DFT results

Task: estimate the LDA result for palladium tantalum oxide (PdTa2O6) (No. 136) (in the NiTa2O6 lattice) (remark: doubtful: a missing or small moment may come from starting with too little spin, or none).
Answer: calculated band gap E_g 0.0 eV

Q: What does PBEsol give for Cs3FeO4 (I4/mmm)?
A: The volume per atom is 22 Å³/atom.

Q: What does r2SCAN give for Sr2ZnAsPO8 (No. 160)?
A: The electron effective mass m* is 0.43 mₑ.

Task: estimate the r2SCAN+rVV10 result for InGaTe2 (I222) (at 1 GPa).
Answer: volume per atom 29 Å³/atom

Task: estimate the r2SCAN result for the Hf-Au compound HfAu2 (No. 139) (under an applied pressure of 6 GPa) (remark: without LO-TO splitting).
Answer: top zone-centre optical mode 156 cm^-1

Q: What does HSE06 give for In2Ga2STe5 (No. 8)?
A: The enthalpy of formation is -0.4 eV/atom.

Task: estimate the r2SCAN result for the Zr-Ta-Nb-Co compound Zr2Ta2NbCo (No. 12) ([001] axis strained by +2%, remaining dimensions unchanged).
Answer: average DOS within approximately ±0.2 eV of the Fermi level 0.658 states/eV per atom, strain energy per atom 5.532 meV/atom and uniaxial stress (tension positive) 4.831 GPa

Task: estimate the PET-MAD-S 1.6 (machine-learned potential) result for the Ta-Nb compound Ta4Nb3 (No. 191).
Answer: volume per atom 18 Å³/atom

Task: estimate the rev-vdW-DF2 result for the Zr-Nb-Mn compound ZrNbMn4 (No. 216) (parallel (FM) spin order).
Answer: magnetic moment 0.5 μ_B/atom

Task: estimate the PET-MAD-S 1.6 (machine-learned potential) result for sodium mercury fluoride (NaHgF3) (No. 161).
Answer: compression modulus 42 GPa

Q: What does PBEsol give for niobium cobalt platinum germanide (Nb4CoPt3Ge4) (No. 6)?
A: The volume per atom is 15 Å³/atom.

Q: What does PBEsol give for V4Ru8Ga3Si (Pmmm)?
A: The calculated band gap E_g is 0.0 eV.

Q: What does LDA give for Sc3Te2Se2 (C2/m)?
A: The average DOS within approximately ±0.2 eV of the Fermi level is 0.351 states/eV per atom.

Task: estimate the LDA+U result for cesium chromium oxide (Cs3CrO8) (No. 121).
Answer: volume per atom 16 Å³/atom

Q: What does LDA give for the Zr-Mn-In compound ZrMn4In (No. 216) (noncollinear tetrahedral spin configuration)?
A: The average DOS within approximately ±0.2 eV of the Fermi level is 1.547 states/eV per atom and the maximum local spin moment is 0.026 μB.

Task: estimate the r2SCAN result for tantalum molybdenum boride (TaMo2B2) (No. 127) (biaxially strained by +1.6% in the (001) plane).
Answer: volume per atom 12 Å³/atom

Q: What does PET-OMat-S (machine-learned potential) give for the Cd-Al compound Cd7Al (No. 225)?
A: The enthalpy of formation is 0.1 eV/atom.

Q: What does r2SCAN give for AlTeS (No. 14) (+4.5% shear deformation between [010] and [001])?
A: The average distance from each atom to its closest neighbor is 2.482 angstrom, the shortest bond length from S to its first coordination sphere is 2.408 angstrom and the first-shell S bond distance (max.) is 2.428 angstrom.

Task: estimate the N12 result for aluminum niobium fluoride (AlNbF8) (No. 38).
Answer: calculated min. direct gap 4.097 eV

Task: estimate the rMGGAC result for hafnium zirconium vanadium sulfide (HfZrVS6) (No. 149).
Answer: magnetic moment 0.1 μ_B/atom

Task: estimate the r2SCAN result for the Ti-Nb-Ir compound Ti5NbIr6 (No. 71) (in the Ti5NbCo6 lattice).
Answer: calculated band gap E_g 0.0 eV

Task: estimate the HSE06 result for the Fe-Al-Sn compound Fe14AlSn (No. 65) (biaxially strained by -2% in the (010) plane).
Answer: calculated band gap E_g 0.0 eV

Task: estimate the PBEsol result for Mn3FeB3C (No. 6) (+2.4% biaxial strain in (001), no Poisson relaxation).
Answer: average DOS within approximately ±0.2 eV of the Fermi level 0.511 states/eV per atom, DOS spin polarization near E_F -44.28 %, maximum local spin moment 1.707 μB, strain energy per atom 19.76 meV/atom and ⟨σ_∥⟩ (tension positive) 15.96 GPa

Q: What does r2SCAN give for lanthanum zinc silicide (LaZnSi2) (No. 11) (-0.75% strain applied along the [100] axis)?
A: The first-shell Zn bond distance (max.) is 2.524 angstrom and the average transverse strain is 0.224 %.

Task: estimate the PET-MAD-S 1.6+D3(BJ) (machine-learned potential) result for Ba4SbTe2I (No. 139).
Answer: compression modulus 28 GPa

Task: estimate the r2SCAN result for Ca2HgO2Br2 (No. 12).
Answer: cell parameter a 12.08 angstrom, cell length b 3.779 angstrom, lattice constant c 8.175 angstrom, ρ_calc 5.253 g cm⁻³, average distance from each atom to its closest neighbor 2.435 angstrom and β (conventional cell) 126.8 deg

Q: What does vdW-DF-C09 give for Ag3NbS2Se2 (No. 35)?
A: The m_h* (harmonic average over directions) is 0.688 mₑ.

Task: estimate the HSE06 result for indium aluminum arsenide (InAlAs2) (No. 156).
Answer: calculated min. direct gap 1.373 eV

Task: estimate the AM05 result for magnesium lanthanum tantalum oxide (Mg2LaTaO6) (No. 148) (+2% strain applied along the [11-20] axis) (remark: doubtful).
Answer: electron effective mass m* 1.08 mₑ

Task: estimate the PBEsol result for the Ti-Ru compound Ti7Ru (No. 139).
Answer: elastic stiffness constant C33 175.8 GPa, elastic stiffness constant C44 20.83 GPa, ν_VRH 0.385, speed of sound (longitudinal, polycrystalline) 5.575 km/s, polycrystalline transverse sound velocity 2.410 km/s and Debye temperature derived from elastic moduli 322.8 K

Q: What does HSEsol give for Hg2SO4 (mercurous sulphate) (No. 13)?
A: The calculated band gap E_g is 3.0 eV.

Q: What does HSE06 give for Ca3CdNb2O9 (P-3m1)?
A: The calculated min. direct gap is 4.393 eV.